Simulation summary

| crystal | case | functional | minimum adsorbate–surface C–Rh distance [angstrom] | minimum adsorbate–surface O–Rh distance [angstrom] | internal C-H bond length of the adsorbate [angstrom] | internal C-O bond length of the adsorbate [angstrom] |
|---|---|---|---|---|---|---|
| HCO_ad on the rhodium (111) facet already bearing Cp ligands at a surface density of 1.3 nm⁻² | periodic surface cell of 1.57 square nanometres | rev-vdW-DF2 | 2.07 | 2.10 | 1.11 | 1.30 |